Computed values

DFT-PBEsol predicts that a Zn-on-Ni substitution in Sc3Ru2Ni (space group P4/mmm, no. 123) (1 in 4) has a density of states within about 0.4 eV of the Fermi level of 0.503 states/eV per atom.
DFT-PBEsol predicts that a neutral Cr vacancy in TiCrIr6 (space group P4/mmm, no. 123) (32-atom cell, from the pure elements) has a formation energy of 2.83 eV.
hybrid DFT (HSE06) gives Sn substituting for As (site 2 of 3) in In3Ga2As5 (space group C2) (1 in 15) a calculated widest gap near the Fermi level of 0.382 eV and a calculated gap between filled and empty levels of 0.000 eV.
WC predicts that YLu2Ni3In3 (space group Amm2, no. 38) (remark: doubtful: it includes the strain energy of another functional's geometry) has an energy of mixing from YNiIn and LuNiIn in the P-62m structure of 1.662 meV/atom.